With DFT (PBEsol), we obtain for Cu2CoPtAl4 (space group Cmmm) a longest Pt–X distance (X = first-shell neighbor) of 2.964 Å.
Calculations on MnFePtNi (space group Pmmm, No. 47) (+2.4% biaxial strain parallel to (001)) with DFT (LDA) yield a longest Pt–X distance (X = first-shell neighbor) of 2.599 Å and a lattice strain Δd/d0 of the (001) planes of -2.355 %.
Calculations on TiPtSi (space group Pnma) with DFT (PBEsol) yield a longest Pt–X distance (X = first-shell neighbor) of 2.966 Å.
Calculations on orthorhombic platinum silicide (space group Pnma, No. 62) (+2% uniaxial deformation along [100]) with DFT (PBEsol) yield a longest Pt–X distance (X = first-shell neighbor) of 2.928 Å and a mean ε_trans of -0.624 %.
Calculations on PtCuAl4 (space group Cmmm, No. 65) (under 9 GPa) with DFT (r2SCAN) yield a longest Pt–X distance (X = first-shell neighbor) of 2.814 Å and a volume strain εV of -6.343 %.
With DFT (PBEsol), we obtain for PtCu3Al8 (space group C222, No. 21) a longest Pt–X distance (X = first-shell neighbor) of 2.612 Å.
Calculations on Ru5Pt3Ag2 (space group Cmmm, No. 65) (+3% uniaxial deformation along [100]) with DFT (PBE) yield a longest Pt–X distance (X = first-shell neighbor) of 2.807 Å and a mean ε_trans of -0.985 %.
With DFT (r2SCAN), we obtain for PtCo3Ge2Si2 (space group Pm, No. 6) (under 6 GPa) a longest Pt–X distance (X = first-shell neighbor) of 2.875 Å and a volume strain εV of -2.975 %.
Calculations on InPtZn (space group Imma, No. 74) (+1.2% uniaxial deformation along [001]) with DFT (PBEsol) yield a longest Pt–X distance (X = first-shell neighbor) of 3.050 Å and a mean ε_trans of -0.593 %.
Calculations on Ti3Pt2CuAl6 (space group Imm2, No. 44) (+3% biaxial strain parallel to (010)) with DFT (LDA) yield a longest Pt–X distance (X = first-shell neighbor) of 2.896 Å and a lattice strain Δd/d0 of the (010) planes of -2.813 %.
Calculations on IrPtSi2 (space group P2_1/m, No. 11) (+1.5% biaxial strain parallel to (010)) with DFT (PBEsol) yield a longest Pt–X distance (X = first-shell neighbor) of 3.024 Å and a lattice strain Δd/d0 of the (010) planes of -1.442 %.
Calculations on PtPdSi2 (space group Pmn2_1, No. 31) with DFT (LDA) yield a longest Pt–X distance (X = first-shell neighbor) of 2.881 Å.
With DFT (PBEsol), we obtain for PtPdZn2 (space group Pmmm, No. 47) (-1% biaxial strain parallel to (001)) a longest Pt–X distance (X = first-shell neighbor) of 2.874 Å and a lattice strain Δd/d0 of the (001) planes of 0.933 %.
Calculations on HfPtSe4 (space group C2/m) (-0.8% biaxial strain in the (100) plane) with r2SCAN+D3(BJ) yield a longest Pt–X distance (X = first-shell neighbor) of 2.555 Å and a lattice strain Δd/d0 of the (100) planes of 0.642 %.
Calculations on Ru4PtCu4Al3 (space group Cm, No. 8) (-1% biaxial strain parallel to (001)) with DFT (PBE) yield a longest Pt–X distance (X = first-shell neighbor) of 2.710 Å and a lattice strain Δd/d0 of the (001) planes of 1.136 %.
Calculations on PtNi3SiGe3 (space group Pm) (-2.4% uniaxial strain along [001]) with DFT (PBE) yield a longest Pt–X distance (X = first-shell neighbor) of 2.899 Å and a mean ε_trans of 0.785 %.
With DFT (PBE), we obtain for Pt2PdNiSi4 (space group Pm, No. 6) (under 8 GPa) a longest Pt–X distance (X = first-shell neighbor) of 2.853 Å and a volume strain εV of -4.221 %.
Calculations on PtNiSi2 (space group Pmn2_1, No. 31) with DFT (PBEsol) yield a longest Pt–X distance (X = first-shell neighbor) of 2.795 Å.
With DFT (PBEsol), we obtain for PtNiGeSi (space group Pmc21) a longest Pt–X distance (X = first-shell neighbor) of 2.855 Å.
Calculations on Mn5Pt2Pd3 (space group P2/m) (+2.4% biaxial strain in the (010) plane) with DFT (PBE) yield a longest Pt–X distance (X = first-shell neighbor) of 3.064 Å and a lattice strain Δd/d0 of the (010) planes of -2.042 %.
With DFT (PBE), we obtain for Fe2Co2PtNi3 (space group Pmm2) a longest Pt–X distance (X = first-shell neighbor) of 2.615 Å.
With DFT (PBEsol), we obtain for Fe3Pt4Ni5 (space group Pmmm) (+2.4% uniaxial strain along [001]) a longest Pt–X distance (X = first-shell neighbor) of 2.709 Å and a mean ε_trans of -0.829 %.
With rev-vdW-DF2, we obtain for PtPdSe4 (space group P2_1/c, No. 14) (-1% uniaxial deformation along [001]) a longest Pt–X distance (X = first-shell neighbor) of 2.468 Å and a mean ε_trans of 0.351 %.
With DFT (PBEsol), we obtain for PtCu3Al6 (space group Pm, No. 6) (-1% uniaxial deformation along [001]) a longest Pt–X distance (X = first-shell neighbor) of 2.888 Å and a mean ε_trans of 0.292 %.
Calculations on Ti4Pt3NiSi8 (space group Pm, No. 6) (-1% uniaxial deformation along [001]) with DFT (PBE) yield a longest Pt–X distance (X = first-shell neighbor) of 2.929 Å and a mean ε_trans of 0.360 %.
With PBE+D3(BJ), we obtain for HfPtS4 (space group P2/m, No. 10) (-1.5% uniaxial deformation along [100]) a longest Pt–X distance (X = first-shell neighbor) of 2.439 Å and a mean ε_trans of 0.190 %.
With DFT (PBEsol), we obtain for Fe3Co4Pt (space group Cmmm) a longest Pt–X distance (X = first-shell neighbor) of 2.687 Å.
Calculations on TiPt2NiSi4 (space group Pm) (+1% uniaxial strain along [010]) with DFT (PBE) yield a longest Pt–X distance (X = first-shell neighbor) of 2.978 Å and a mean ε_trans of -0.347 %.
With DFT (PBEsol), we obtain for VPtNi (space group C2/c, No. 15) (+2.4% biaxial strain parallel to (001)) a longest Pt–X distance (X = first-shell neighbor) of 2.777 Å and a lattice strain Δd/d0 of the (001) planes of -1.517 %.
With DFT (r2SCAN), we obtain for ZrTi6PtSi8 (space group Pm, No. 6) (under 7.5 GPa) a longest Pt–X distance (X = first-shell neighbor) of 2.776 Å and a volume strain εV of -4.538 %.
With DFT (r2SCAN), we obtain for PtAgCuAl (space group Pmmm, No. 47) (-0.8% uniaxial deformation along [010]) a longest Pt–X distance (X = first-shell neighbor) of 2.838 Å and a mean ε_trans of 0.409 %.
Calculations on Pt2TaSi (space group Pmc2_1, No. 26) with DFT (PBE) yield a longest Pt–X distance (X = first-shell neighbor) of 2.998 Å.